hydrogen-covered silicon (001)-2×1 surface containing nonrebonded SB steps, reaction AsH3(g) + H* → AsH2* + H2(g) (exchange with a surface group; the two bonds swap partners) at a surface Si atom at a step's edge, A = 4.73 nm² per surface cell by ωB97M-V//r²SCAN+rVV10 (remark: not checked against measurements) -> adsorption energy before reaction (negative if bound) -0.28 eV, reaction energy (from the separated reactants to the separated products) -0.27 eV, reaction energy (from the separated reactants to the adsorbed products, before desorption) -0.31 eV, desorption energy of the gaseous product 0.04 eV